r²SCAN predicts that ordered Cd0.25Mg0.25Zn0.5Se0.5Te0.5 (#35) has a harmonic average of the effective mass of holes over crystal directions of 0.305 m_0.
GGA-PBEsol gives rhombohedral CuScO2 (at 6 GPa) (remark: doubtful) a Fermi-surface average of vF of 1.761 10⁵ m/s.
PBE+D3(BJ) predicts that H1 I3 K4 (#123) has a me* of 0.39 m_0.
GGA-PBEsol gives Co1 Fe2 Pt5 (#123) (on the lattice of Fe2CoNi5) a calculated bandgap of 0.00 eV.
GGA-PBE predicts that Co3 Cu2 (#12) (+0.8% biaxial strain in the (100) plane) has a calculated bandgap of 0.00 eV.
r2SCAN+SOC predicts that Pt2Cu3 (P63/mmc) has a near-Fermi-level density of states (DOS, window half-width ≈ 0.2 eV) of 0.882 states/eV per atom.
GGA-PBEsol gives Hf1 O4 Si1 (#3) (-2.25% uniaxial strain along [010]) (remark: doubtful) a harmonic average of the effective mass of holes over crystal directions of 2.724 m_0.
r²SCAN gives Al2 B6 Ru1 (#166) (R-3m order with 42% unlike pairs) a near-Fermi-level density of states (DOS, window half-width ≈ 0.4 eV) of 0.271 states/eV per atom and a configurational energy relative to the ordered R-3m structure containing 67% unlike pairs of -17.39 meV/atom.
DFT-LDA gives GaScBN3 (P3m1) a harmonic average of the effective mass of holes over crystal directions of 0.708 m_0.
GGA-PBEsol predicts that Mn1 S3 Y1 (#221) has an atomic volume of 18.5 Å³ per atom.
GGA-PBEsol predicts that Al2 La1 O6 Y1 (#121) (-1.6% uniaxial strain along [100]) has an atomic volume of 10.3 Å³ per atom.
PET-OMat-S (machine-learned potential) predicts that Ba1 C1 Co2 O1 (#69) (remark: without LO-TO splitting) has an ω_max(Γ) of 870 1/cm.
CHGNet 0.3.0 (machine-learned potential) gives ordered Ba0.5Sr0.5Hf0.5Ti0.5O3 (#216) an atomic volume of 13.6 Å³ per atom.
AM05 gives Ni1 Pd1 Si1 (#189) (+2% biaxial strain in the (11-20) plane) a near-Fermi-level density of states (DOS, window half-width ≈ 0.2 eV) of 0.257 states/eV per atom.
GW (G0W0 from PBE) predicts that Al2 Os1 (#139) (-1.6% biaxial strain in the (001) plane) has a calculated bandgap of 0.88 eV.
GGA-PBEsol predicts that Ba1 F6 Rb2 Zn1 (#123) has a me* of 0.56 m_0.